First-principles data

We ran HSE06+D3 on triclinic aluminum telluride AlTe$_{2}$ (space group P$\bar{1}$) and found that its volume is 33.6 Å³/atom. When trigonal Mo-Co compound Mo$_{2}$Co$_{3}$ (space group P3m1) (at 12 GPa) is calculated with MACE-MPA-0 (machine-learned potential), the volume is 12.3 Å³/atom. We ran DFT-r2SCAN on Sb3Al2N3P2 (space group Cm) and found that its volume is 19.8 Å³/atom. We ran r2SCAN+D3(BJ) on 1T-niobium disulphide (at 2 GPa) and found that its volume is 18.5 Å³/atom.